DFT results

Task: estimate the DFT-LDA result for ordered Mo0.75W0.25 (Fm-3m, cubic).
Answer: calculated band gap Eg 0.00 eV